Simulation summary

compound; symmetry; functional; result
ScMoO₂; C2/c, No. 15; r2SCAN+U; "thermal-conductivity-weighted median phonon mean free path Λ_50 at 300 K (Boltzmann transport, r2SCAN with Hubbard U) 87.7 nm; 4-phonon to total scattering rate ratio τ_4ph⁻¹/τ_tot⁻¹ for heat-carrying modes (phonon BTE, r2SCAN+U, 300 K) 8.0 %; enhancement of lattice thermal conductivity by isotopic purification at 300 K (r2SCAN+U) 6.3 %"
Cu3VO6; Cmc21; r2SCAN+U; "thermal-conductivity-weighted median phonon mean free path Λ_50 at 300 K (Boltzmann transport, r2SCAN with Hubbard U) 2.4 nm; 4-phonon to total scattering rate ratio τ_4ph⁻¹/τ_tot⁻¹ for heat-carrying modes (phonon BTE, r2SCAN+U, 300 K) 39.0 %"
juangodoyite Na₂Cu(CO₃)₂; -; r2SCAN+U; "thermal-conductivity-weighted median phonon mean free path Λ_50 at 300 K (Boltzmann transport, r2SCAN with Hubbard U) 13.2 nm; 4-phonon to total scattering rate ratio τ_4ph⁻¹/τ_tot⁻¹ for heat-carrying modes (phonon BTE, r2SCAN+U, 300 K) 22.0 %; proportion of r2SCAN+U κ_lat remaining with grain-boundary scattering in 50 nm grains at 300 K 78.5 %"
Gd₃Cu₄P₄O₂; I4/mmm, No. 139; r2SCAN+U; "thermal-conductivity-weighted median phonon mean free path Λ_50 at 300 K (Boltzmann transport, r2SCAN with Hubbard U) 19.0 nm; 4-phonon to total scattering rate ratio τ_4ph⁻¹/τ_tot⁻¹ for heat-carrying modes (phonon BTE, r2SCAN+U, 300 K) 17.6 %"
Cr₂GeTeO₈; Cmmm, No. 65; r2SCAN+U; "thermal-conductivity-weighted median phonon mean free path Λ_50 at 300 K (Boltzmann transport, r2SCAN with Hubbard U) 99.2 nm; 4-phonon to total scattering rate ratio τ_4ph⁻¹/τ_tot⁻¹ for heat-carrying modes (phonon BTE, r2SCAN+U, 300 K) 3.0 %"
Zn₂Al₃CrO₈; R3̄m, No. 166; r2SCAN+U; "thermal-conductivity-weighted median phonon mean free path Λ_50 at 300 K (Boltzmann transport, r2SCAN with Hubbard U) 131.9 nm; 4-phonon to total scattering rate ratio τ_4ph⁻¹/τ_tot⁻¹ for heat-carrying modes (phonon BTE, r2SCAN+U, 300 K) 2.7 %"
wolframite-type MnWO₄; -; r2SCAN+U; "thermal-conductivity-weighted median phonon mean free path Λ_50 at 300 K (Boltzmann transport, r2SCAN with Hubbard U) 20.7 nm; 4-phonon to total scattering rate ratio τ_4ph⁻¹/τ_tot⁻¹ for heat-carrying modes (phonon BTE, r2SCAN+U, 300 K) 5.0 %; enhancement of lattice thermal conductivity by isotopic purification at 300 K (r2SCAN+U) 0.26 %"
AgCuF₄; P2₁/c, No. 14; r2SCAN+U; "thermal-conductivity-weighted median phonon mean free path Λ_50 at 300 K (Boltzmann transport, r2SCAN with Hubbard U) 9.0 nm; 4-phonon to total scattering rate ratio τ_4ph⁻¹/τ_tot⁻¹ for heat-carrying modes (phonon BTE, r2SCAN+U, 300 K) 15.9 %"
Ti₂V₄O₉; P3̄c1, No. 165; r2SCAN+U; "thermal-conductivity-weighted median phonon mean free path Λ_50 at 300 K (Boltzmann transport, r2SCAN with Hubbard U) 69.7 nm; 4-phonon to total scattering rate ratio τ_4ph⁻¹/τ_tot⁻¹ for heat-carrying modes (phonon BTE, r2SCAN+U, 300 K) 3.0 %; enhancement of lattice thermal conductivity by isotopic purification at 300 K (r2SCAN+U) 1.26 %"
ScV₂O₆; Cm, No. 8; r2SCAN+U; "thermal-conductivity-weighted median phonon mean free path Λ_50 at 300 K (Boltzmann transport, r2SCAN with Hubbard U) 7.1 nm; 4-phonon to total scattering rate ratio τ_4ph⁻¹/τ_tot⁻¹ for heat-carrying modes (phonon BTE, r2SCAN+U, 300 K) 12.0 %"
NiSb2O6; P42/mnm; r2SCAN+U; "thermal-conductivity-weighted median phonon mean free path Λ_50 at 300 K (Boltzmann transport, r2SCAN with Hubbard U) 96.0 nm; 4-phonon to total scattering rate ratio τ_4ph⁻¹/τ_tot⁻¹ for heat-carrying modes (phonon BTE, r2SCAN+U, 300 K) 3.0 %"
NiP₄O₁₁; P2₁/c, No. 14; r2SCAN+U; "thermal-conductivity-weighted median phonon mean free path Λ_50 at 300 K (Boltzmann transport, r2SCAN with Hubbard U) 31.5 nm; 4-phonon to total scattering rate ratio τ_4ph⁻¹/τ_tot⁻¹ for heat-carrying modes (phonon BTE, r2SCAN+U, 300 K) 21.3 %"
pyrophanite (MnTiO₃); -; r2SCAN+U; "thermal-conductivity-weighted median phonon mean free path Λ_50 at 300 K (Boltzmann transport, r2SCAN with Hubbard U) 48.3 nm; 4-phonon to total scattering rate ratio τ_4ph⁻¹/τ_tot⁻¹ for heat-carrying modes (phonon BTE, r2SCAN+U, 300 K) 6.5 %; enhancement of lattice thermal conductivity by isotopic purification at 300 K (r2SCAN+U) 0.17 %"
ZnMnTi2O6; R3; r2SCAN+U; "thermal-conductivity-weighted median phonon mean free path Λ_50 at 300 K (Boltzmann transport, r2SCAN with Hubbard U) 37.6 nm; 4-phonon to total scattering rate ratio τ_4ph⁻¹/τ_tot⁻¹ for heat-carrying modes (phonon BTE, r2SCAN+U, 300 K) 11.6 %; proportion of r2SCAN+U κ_lat remaining with grain-boundary scattering in 50 nm grains at 300 K 58.2 %"
LiNbO3-type FeScO₃; -; r2SCAN+U; "thermal-conductivity-weighted median phonon mean free path Λ_50 at 300 K (Boltzmann transport, r2SCAN with Hubbard U) 45.7 nm; 4-phonon to total scattering rate ratio τ_4ph⁻¹/τ_tot⁻¹ for heat-carrying modes (phonon BTE, r2SCAN+U, 300 K) 4.7 %"
β-CuNb₂O₆; -; r2SCAN+U; "thermal-conductivity-weighted median phonon mean free path Λ_50 at 300 K (Boltzmann transport, r2SCAN with Hubbard U) 19.3 nm; 4-phonon to total scattering rate ratio τ_4ph⁻¹/τ_tot⁻¹ for heat-carrying modes (phonon BTE, r2SCAN+U, 300 K) 7.2 %"